Calculated properties

- dysprosium sesquioxide (Dy$_{2}$O$_{3}$) in Ia$\bar{3}$, no. 206, Ga replacing Dy, substitutional site 8a, coordination number 6 with O ligands, mean bond length at the site 2.28 Å: DFT (r2SCAN) unpaired electron count excluding 4f shells at charge +2 0.0, unpaired electron count excluding 4f shells at charge +1 1, unpaired electron count excluding 4f shells at charge 0 0.0, unpaired electron count excluding 4f shells at charge -2 0.0
- ordered Hf$_{0.5}$Zr$_{0.5}$O$_{2}$ in Cmmm, no. 65, Gd replacing Hf: DFT (r2SCAN) unpaired electron count excluding 4f shells at charge 0 1, unpaired electron count excluding 4f shells at charge -1 0.0